First-principles data

At the r2SCAN+rVV10 level, wurtzite GaN with Mg on 4.17% of the cation sites and Zr on 4.17% of the cation sites (stress-free, one quasi-random Ga44Mg2Zr2N48 cell) shows a density (ρ) of 5.962 g/cc, an effective frequency of polar phonons polarised perpendicular to c of 550 cm-1 and an effective polar optical phonon frequency parallel to the c axis of 516 cm-1.

According to r2SCAN+rVV10, monoclinic (P21/c) ZrO2 with Mo on 12.5% of the cation sites and compensating vacancies on 6.25% of the cation sites (stress-free, one quasi-random Zr26Mo4O64 cell) has a density (ρ) of 5.637 g/cc and an effective infrared-active mode frequency of 337 cm-1.

At the GGA-PBEsol level, randomly located oxygen interstitial defects (O_i) in Al₃Nb (space group I4/mmm, No. 139) (D0₂₂ structure, 12.0 defects per 100 lattice sites) shows a D_calc of 4.55 g/cc and a ΔV/V_0 vs. the defect-free crystal with equal site count (uncertainty ≥ 0.5 percentage points) of 5.5 %.

According to rev-vdW-DF2, solid Ti(C14H18Si2)(NEt2)2 (C14H18Si2 has SMILES C[Si]1(C)c2ccc[c-]2[Si](C)(C)c2ccc[c-]21) (molecular crystal, P21/c symmetry, primitive-cell Z = 4, hypothetical structure with the Zr analogue as template) has a D_calc of 1.282 g/cc and a length of the crystallographic unique axis of 9.047 Å.

At the r2SCAN+rVV10 level, tetragonal P42/nmc ZrO₂ co-doped with Sc on 12.5% of cation sites and F on 6.25% of anion sites (zero pressure, one Zr₂₈Sc₄O₆₀F₄ SQS) shows a density (ρ) of 5.814 g/cc and an effective infrared-active mode frequency of 203 cm-1.

According to r2SCAN+rVV10, Mg-doped tetragonal (P42/nmc) Hf₀.₅Zr₀.₅O₂ with Mg on 3.12% of cation sites and compensating vacancies on 1.56% of O sites (film constrained in plane to the (111) net of the polar phase, biaxially strained by +3%, own lowest-energy orientation, alloy modeled by one Zr₁₆Hf₁₅MgO₆₃ SQS) (remark: the tetragonal cell is distorted, and is tetragonal only on average) has a density (ρ) of 7.870 g/cc and an effective infrared-active mode frequency of 255 cm-1.

At the r2SCAN+rVV10 level, La-doped tetragonal (P42/nmc) Hf₀.₅Zr₀.₅O₂ with La on 12.5% of cation sites and compensating vacancies on 3.12% of O sites (film constrained in plane to the (111) net of the polar phase, biaxially strained by +2%, own lowest-energy orientation, alloy modeled by one Hf₁₄Zr₁₄La₄O₆₂ SQS) (remark: the tetragonal cell is distorted, and is tetragonal only on average) shows a density (ρ) of 7.844 g/cc and an effective infrared-active mode frequency of 225 cm-1.

According to r2SCAN+rVV10, the monoclinic P21/c phase of Hf₀.₅Zr₀.₅O₂ with 3.12 cat.% Mg, a compensating O-vacancy site fraction of 1.56% and an uncompensated one of 3.12% (zero pressure, one Zr₁₆Hf₁₅MgO₆₁ SQS) has a density (ρ) of 7.726 g/cc and an effective infrared-active mode frequency of 349 cm-1.

At the r2SCAN+rVV10 level, wurtzite BeO with Zn on 41.7% of the cation sites (stress-free, one quasi-random Be28Zn20O48 cell) shows a density (ρ) of 4.647 g/cc, an effective frequency of polar phonons polarised perpendicular to c of 516 cm-1 and an effective polar optical phonon frequency parallel to the c axis of 521 cm-1.

According to r2SCAN+rVV10, AlN (wurtzite), Si content 6.25% of cation sites, compensating cation vacancies 2.08% of cation sites ((0001)-oriented film at -2% biaxial strain, single Al₄₄Si₃N₄₈ special quasirandom structure) has a density (ρ) of 3.364 g/cc, an effective frequency of polar phonons polarised perpendicular to c of 700 cm-1 and an effective polar optical phonon frequency parallel to the c axis of 644 cm-1.

According to r2SCAN+rVV10, monoclinic P21/c HfO₂ doped with 6.25% Ti on the cation sites (film constrained in plane to the (111) net of the polar phase, biaxially strained by -1%, own lowest-energy orientation, alloy modeled by one Hf₃₀Ti₂O₆₄ SQS) (remark: the monoclinic phase is strongly distorted) has a density (ρ) of 9.808 g/cc and an effective infrared-active mode frequency of 300 cm-1.

At the r2SCAN+rVV10 level, Mg-doped polar orthorhombic Hf₀.₅Zr₀.₅O₂ (Pca2₁) with Mg on 9.38% of cation sites and charge-compensating vacancies on 4.69% of O sites (zero pressure, one Zr₁₅Hf₁₄Mg₃O₆₁ SQS) shows a density (ρ) of 7.676 g/cc and an effective infrared-active mode frequency of 283 cm-1.

According to GGA-PBEsol, amorphous Al3Hf (melt-quenched) (remark: a learned potential made the glass) has a mass density (ρ_m) of 6.14 g/cc and a volume change from the I4/mmm crystal with as many atoms (uncertain by 0.5 points or more) of 3.6 %.

According to r2SCAN+rVV10, the wurtzite polymorph of Zn₀.₆₇Mg₀.₃₃O with S substituting for 4.17 of every 100 anions (zero pressure, one Zn₃₂Mg₁₆O₄₆S₂ SQS) has a density (ρ) of 4.744 g/cc, an effective frequency of polar phonons polarised perpendicular to c of 434 cm-1 and an effective polar optical phonon frequency parallel to the c axis of 399 cm-1.

According to r2SCAN+rVV10, GaN (wurtzite), Lu content 16.7% of cation sites ((0001)-oriented film at -2% biaxial strain, single Ga₄₀Lu₈N₄₈ special quasirandom structure) has a density (ρ) of 7.143 g/cc, an effective frequency of polar phonons polarised perpendicular to c of 555 cm-1 and an effective polar optical phonon frequency parallel to the c axis of 514 cm-1.

At the r2SCAN+rVV10 level, HfO₂:Te (Pca2₁, Te on 6.25% of cation sites) (zero pressure, one Hf₃₀Te₂O₆₄ SQS) shows a density (ρ) of 10.290 g/cc and an effective infrared-active mode frequency of 304 cm-1.

According to GGA-PBEsol, random vacancies on the Al sublattice of Pd₂Al₃ (space group P3̄m1, No. 164) (Al-site fraction 10%, overall site fraction 6.0/100) has a D_calc of 6.13 g/cc and a ΔV/V_0 vs. the defect-free crystal with equal site count (uncertainty ≥ 0.5 percentage points) of -2.0 %.

According to GGA-PBEsol, antisite disorder in TiSi (space group Pnma) (long-range order parameter 0.90, where 1 is ordered and 0 random) has a D_calc of 4.29 g/cc and a ΔV/V_0 vs. the defect-free crystal with equal site count (uncertainty ≥ 0.5 percentage points) of 1.3 %.

At the rev-vdW-DF2 level, solid Al(py)Cl3 (molecular crystal, space group P21/c, 4 formula units per primitive cell, hypothetical packing copied from the Ga analogue) shows a D_calc of 1.602 g/cc and a length of the crystallographic unique axis of 15.833 Å.

According to r2SCAN+rVV10, monoclinic (P21/c) HfO₂ with La on 12.5% and Ti on 6.25% of cation sites and compensating vacancies on 3.12% of O sites (zero pressure, one Hf₂₆La₄Ti₂O₆₂ SQS) has a density (ρ) of 9.258 g/cc and an effective infrared-active mode frequency of 307 cm-1.

According to r2SCAN+rVV10, Sc-doped tetragonal (P42/nmc) Hf₀.₅Zr₀.₅O₂ with Sc on 12.5% of cation sites and compensating vacancies on 3.12% of O sites (film constrained in plane to the (001) net of the polar phase, biaxially strained by 0%, own lowest-energy orientation, alloy modeled by one Hf₁₄Zr₁₄Sc₄O₆₂ SQS) has a density (ρ) of 7.724 g/cc and an effective infrared-active mode frequency of 184 cm-1.

At the GGA-PBEsol level, random vacancies on the Ti sublattice of TiSi₂ (space group Cmcm, No. 63) (Ti-site fraction 36%, overall site fraction 12.1/100) (remark: a cell changed shape, which a film might not allow) shows a D_calc of 3.65 g/cc and a ΔV/V_0 vs. the defect-free crystal with equal site count (uncertainty ≥ 0.5 percentage points) of -5.8 %.

According to r2SCAN+rVV10, tetragonal HfO₂:Al,Ta (P42/nmc, 12.5% Al and 12.5% Ta relative to all cations) (zero pressure, one Hf₂₄Al₄Ta₄O₆₄ SQS) (remark: the tetragonal cell is distorted, and is tetragonal only on average) has a density (ρ) of 9.722 g/cc and an effective infrared-active mode frequency of 279 cm-1.

At the r2SCAN+rVV10 level, the Si₃₀C₁₀O₅₅H₃₀ model of organosilicate glass (SiCOH) with a methyl-to-silicon ratio of 1:3 (over 5 realizations of a 125-atom cell) (remark: the glass is a bond-switching model) shows a density of 1.81 g/cm³.